Task: estimate the r²SCAN molecular dynamics result for one impact of a neutral 25 eV Kr atom on clean m-HfO<sub>2</sub>(-111) (incident along the normal, aimed at a point 0.1 Å from the highest Hf atom, on a line that passes 1.69 Å from O at the top and 0.10 Å from Hf 0.9 Å below the top, slab at 0 K, depths below the host's highest atom, negative above it) (remark: the total energy wasn't well conserved; one trajectory, not a mean).
Answer: rise in potential energy 58.7 fs into the simulation 5.48 eV, rise in potential energy 76.7 fs into the simulation 7.16 eV, rise in potential energy 94.4 fs into the simulation 11.00 eV, rise in potential energy 112.7 fs into the simulation 12.80 eV, rise in potential energy 155.2 fs into the simulation 13.83 eV and rise in potential energy 615.7 fs into the simulation 5.59 eV